Q: What does RPBE + Boltzmann transport give for LuOs2Si2 (I4/mmm, no. 139) (remark: the same calculation in r2SCAN missed its lab check)?
A: The electron mean free path λ along a at 295 K, from the ρλ product and the phonon-limited resistivity is 6.21 nm, the electron mean free path λ along c at 295 K, from the ρλ product and the phonon-limited resistivity is 5.48 nm, the current-weighted average electronic mean free path in the a direction at 295 K is 6.83 nm and the c-axis electron mean free path at 295 K (current-weighted average) is 5.82 nm.